CaSbS2I (space group C2/m) by r²SCAN with spin–orbit coupling => valence-band spin-splitting energy 0.00 meV, VB spin-splitting coefficient α 0.00 eV Å, spin splitting of the conduction band 0.00 meV, CB spin-splitting coefficient α 0.00 eV Å
tetragonal Ti2Rh9Pd (space group P4/mmm, no. 123) by r2SCAN meta-GGA => energy width ΔE of the hyperbolic window 0.00 eV, avg. Im ε_inter for λ from 800 to 2500 nm 82
tetragonal CsCaI2Cl (space group P4/mmm, no. 123) by r²SCAN+rVV10 => energy above the convex hull 28 meV/atom, cohesion energy 3.55 eV per atom, ρ 3.79 g/cm3, heat of formation with spin-orbit effects included -2.101 eV per atom
trigonal Na2CeP2 (space group P-3m1, no. 164) by r²SCAN with spin–orbit coupling => valence-band spin-splitting energy 0.00 meV, VB spin-splitting coefficient α 0.00 eV Å, spin splitting of the conduction band 0.00 meV, CB spin-splitting coefficient α 0.00 eV Å